First-principles data

NaCu3Mg2Ru2O12 [Pn-3, no. 201]
functional: r2SCANh
E_form: -1.38 eV/atom

MgTeO3 [R-3, no. 148]
functional: r2SCAN+rVV10
calculated energy band gap: 3.64 eV

intermetallic Sm2Mn2Co15 [R-3m, no. 166], double counting: fixed, bands: r2scan, kelvin: 600
functional: r2SCAN+DMFT at 600 K with a fixed double counting
remark: 4f levels left out
magnetic-ion share of the DMFT DOS at the gap edge where that share is smaller (0 if gapless or if a wide band sets the gap): 0.00 %

Sr2AlRu2VO10 [C2, no. 5]
functional: r2SCAN
largest local moment: 0.83 Bohr magnetons
μ0M: 0.00 T
lowest energy among non-FM spin configurations, referenced to FM: -160 meV per magnetic atom